Calculations on Fd-3m Bi2Ru2O7(111) on P63/mmc BN(0001) with r2SCAN+rVV10 (remark: this method failed a lab check: work of separation) yield an interface separation energy of 0.45 J m⁻².
With r2SCAN+rVV10 with HSE06 band edges, we obtain for BaTiO3(11-20) (R3m) on a PbTiO3(100) (P4mm) substrate a hole barrier from BaTiO3 into PbTiO3 of -0.82 eV and an electron barrier from PbTiO3 into BaTiO3 of -0.01 eV.
Calculations on Bi2Al4O9(001) (Pbam) on Sr2Si(001) (Pnma) with r2SCAN+rVV10 yield an interface separation energy of 0.97 J m⁻², a shortest film–substrate distance of 2.36 Å and a potential step due to the interface dipole of 0.22 eV.
With r2SCAN+rVV10, we obtain for NiSi2(111) (Fm-3m) on WC(11-20) (P-6m2) an interface separation energy of 3.29 J m⁻², a shortest film–substrate distance of 1.83 Å and a Φ(NiSi2) − Φ(WC) of -0.22 eV.
Calculations on ZrO2(001) (P42/nmc) on MoN(10-10) (P63mc) with r2SCAN+rVV10 (remark: this method missed its lab check) yield a film's static dielectric constant along the surface normal of 18.2.
Calculations on TaRu(110) (P4/mmm) on C(0001) (P63/mmc) with r2SCAN+rVV10 yield an interface separation energy of 0.90 J m⁻², a shortest film–substrate distance of 2.30 Å and a Φ(TaRu) − Φ(C) of 0.45 eV.
Calculations on PtTe(0001) (R-3m) on BAs(111)B (F-43m) with r2SCAN+rVV10 yield a shortest film–substrate distance of 2.12 Å and a potential step due to the interface dipole of -0.10 eV.
Calculations on BaCu2Se2(001) (Pnma) on a PbTiO3(100) (P4mm) substrate with r2SCAN+rVV10 with HSE06 band edges yield a hole barrier from BaCu2Se2 into PbTiO3 of 2.33 eV and an electron barrier from PbTiO3 into BaCu2Se2 of 1.16 eV.
Calculations on MgLa on ZnS(001) with r²SCAN yield an interfacial energy of -2.71 J m⁻².
Calculations on Rh2Si/Si(001), with segregated Sc with r2SCAN with HSE06 band edges (remark: this method failed its lab check) yield a Schottky barrier height for electrons of 0.61 eV and a Schottky barrier height for holes of 0.51 eV.
With r2SCAN+rVV10, we obtain for WC(10-10) (P-6m2) on HgI2(001) (P42/nmc) (remark: this method failed a lab check: work of separation) an interface separation energy of 0.27 J m⁻².
Calculations on AgBr(100) (Fm-3m) on a RuP2(101) (Pnnm) substrate with r2SCAN+rVV10 with HSE06 band edges yield a hole barrier from AgBr into RuP2 of -1.13 eV and an electron barrier from RuP2 into AgBr of -0.23 eV.
Calculations on TaIr/Ge(110) with r2SCAN with HSE06 band edges (remark: this method failed its lab check) yield a Schottky barrier height for electrons of 0.51 eV and a Schottky barrier height for holes of 0.15 eV.
With r2SCAN+rVV10 with HSE06 band edges, we obtain for LaAlO3(110) (Pm-3m) on a SrTiO3(110) (Pm-3m) substrate a hole barrier from LaAlO3 into SrTiO3 of -0.13 eV and an electron barrier from SrTiO3 into LaAlO3 of 1.40 eV. Experiment gives the interface of SrTiO3 with LaAlO3 a valence band offset of 0.35 eV (SrTiO3's edge is the higher, LaAlO3 film grown by molecular beam epitaxy on SrTiO3, core-level photoemission).
Calculations on a crystalline TaWC2 gate on a-ZrO2, with 4.5 interfacial O atoms per nm² with r2SCAN with HSE06 band edges (remark: a learned potential made the glass; doubtful) yield a Schottky barrier height for holes of 2.694 eV.
Calculations on P21/m MoTe2(001) on Im-3m Nb(110) with r2SCAN+rVV10 yield an interface separation energy of 1.80 J m⁻², a shortest film–substrate distance of 2.71 Å and a Φ(MoTe2) − Φ(Nb) of 0.07 eV.